Calculated properties

BEEF-vdW predicts that Mn substituting for Ir in BaIrNiSi2 (space group I-4m2) (1 in 5) (remark: doubtful: it includes the strain energy of another functional's geometry) has a substitutional energy of 1.15 eV.
PBEsol gives the point defect Cl_F in Cs₂RbGaF₆ (space group Fm-3m) (1 in 18) a substitutional energy of 2.15 eV.